DFT results

| Compound | Space group | Case | Theory | Electron work function [eV] |
|---|---|---|---|---|
| FeSi | P2<sub>1</sub>/c | (0 1 0) surface plane | r2SCAN | 4.5 |
| Rh3CuAl4 | P4/mmm | (104) surface | r2SCAN | 4.9 |
| CoNiB | Fmmm | (1 0 1) surface plane | r2SCAN | 4.7 |
| MnCu<sub>2</sub> | Cmme | (0 0 1) surface plane | r2SCAN | 4.3 |